NaCl-type silver chloride, (111) biaxial strain, ε = +1.6% by MACE-MPA-0 (machine-learned potential) -> strain energy per atom 1.091 meV per atom, mean in-plane stress σ_∥ (positive = tensile) 0.500 GPa
alpha-quartz silica (P3₁21, #152), uniaxial strain ∥ [0001]: -1% by PBE -> strain energy per atom 0.421 meV per atom, stress along the uniaxial loading direction (positive for tension) -1.073 GPa
Fe₃LaBa₂O₉ (P3̄m1, #164), uniaxial strain ∥ [112̄0]: +2% by PET-OMat-S (machine-learned potential) -> strain energy per atom 3.214 meV per atom, stress along the uniaxial loading direction (positive for tension) 3.999 GPa
wurtzite boron nitride, uniaxial strain ∥ [112̄0]: -3% by PBE+D3 -> strain energy per atom 16.23 meV per atom, stress along the uniaxial loading direction (positive for tension) -29.99 GPa
HfSnGe2O8 (Cmm2), +0.75% biaxial strain in the (001) plane by MACE-MPA-0+D3(BJ) (machine-learned potential) -> strain energy per atom 1.202 meV per atom, mean in-plane stress σ_∥ (positive = tensile) 2.307 GPa
LaCo3B4O12 (R32), +3% biaxial strain in the (0001) plane, other dimensions held by SevenNet-l3i5 (machine-learned potential) -> strain energy per atom 18.14 meV per atom, mean in-plane stress σ_∥ (positive = tensile) 9.083 GPa
Ru₂LaNaO₆ (Amm2, #38), (001) biaxial strain, ε = +3% by MACE-MPA-0 (machine-learned potential) -> strain energy per atom 16.50 meV per atom, mean in-plane stress σ_∥ (positive = tensile) 7.303 GPa
Ru₇Nb₅AlTi (Amm2, #38), ε = +3% along [010], all other strain components zero by PBE -> strain energy per atom 14.25 meV per atom, stress along the uniaxial loading direction (positive for tension) 9.255 GPa